[r2SCAN + spin-orbit coupling] ErHCl in R-3m, #166 (remark: The undoped crystal's own electrons and holes change the coefficient by 10 μV/K or more up to 10²⁰ per cm³ at 300 K, up to 10²⁰ at 600 K and up to 10²¹ at 900 K, and the second set's often at heavier doping and lower temperature too. Those values, of which some even have their sign reversed, hang on the overlap, and on giving electrons and holes the same relaxation time. r2SCAN can close a real gap. In the DFT code and without spin-orbit coupling, HSE06 gives these bands no gap): intrinsic carrier concentration n_i at T = 300 K = 5.5e+20 cm⁻³, intrinsic carrier concentration n_i at T = 600 K = 5.8e+20 cm⁻³, intrinsic carrier concentration n_i at T = 900 K = 6.2e+20 cm⁻³
[HSE06 + spin-orbit coupling] lanthanum titanium oxide La2Ti4O11 in C2/c, #15, hole-type charge carriers: S (600 K, doping 1e+18 cm⁻³) = 790 μV K⁻¹, S (600 K, doping 1e+19 cm⁻³) = 591 μV K⁻¹, S (600 K, doping 1e+20 cm⁻³) = 393 μV K⁻¹, S (600 K, doping 1e+21 cm⁻³) = 196 μV K⁻¹
[r2SCAN meta-GGA] zirconium chromium silicide ZrCrSi in Pnma, #62: maximum phonon frequency = 377 cm⁻¹, average phonon wavenumber = 231 cm⁻¹, equivalent Debye temperature for the first phonon frequency moment = 443 K, widest phononic band gap = 48 cm⁻¹, ZPE = 43.0 meV atom⁻¹, heat capacity per unit mass at constant volume and 298 K = 0.390 J/g·K
[HSE06 + spin-orbit coupling] strontium gallium phosphide Sr3Ga2P4 in C2/c, #15, electron carriers: highest power factor normalised by the relaxation time at 300 K = 17 ×10¹⁰ W/(m K² s), highest power factor normalised by the relaxation time at 600 K = 33 ×10¹⁰ W/(m K² s), highest power factor normalised by the relaxation time at 900 K = 44 ×10¹⁰ W/(m K² s)